Simulation summary

Compound; Symmetry; System; Functional; Remark; IP [eV]
MgTa2S4; Imm2; (010) surface, ending in Mg over 2 S, from the bulk band edges; HSE; -; 3.9
O14Tl3V5 (10-10) surface; P31m, no. 157; outermost layer O, subsurface Tl, from the bulk band edges; HSE; -; 7.8
As3BrO6Pb2 (001) surface; P2_1/m, no. 11; outermost layer Br, subsurface As, from the bulk band edges; HSE; -; 6.8
double perovskite Ca2CoO6Te (001) surface; -; outermost layer Ca2O2, subsurface 2 O, from the bulk band edges; r²SCAN+U; -; 4.3
GeN2Zn (210) surface; P2_1/c, no. 14; outermost layer N, subsurface GeN (out of GeN2Zn), Zn (out of ZnGe), Ge (out of ZnGe), ZnN (out of GeN2Zn) and N, from the bulk band edges; r²SCAN; -; 6.9
monoclinic As2Co (001) surface; -; outermost layer As, subsurface As and Co, from the bulk band edges; r²SCAN; -; 5.0
SrMnO(BO3); Pnma; (101) surface, ending in O (out of SrO3) over B, SrO2 (out of SrO3) and Sr, from the bulk band edges; r²SCAN+U; -; 4.5
B5NdNiO10 (010) surface; P2_1/c, no. 14; outermost layer half a layer of O, subsurface 2 B (out of NiB2O2), O, BO (out of BO2), O (out of BO2), NiO2 (out of NiB2O2), O, half a layer of O, NdB2, O, O, O, O, NdB2, 2 O, O, NiB2O2, O, BO2 and BO2, from the bulk band edges; HSE; 4f levels left out; 8.1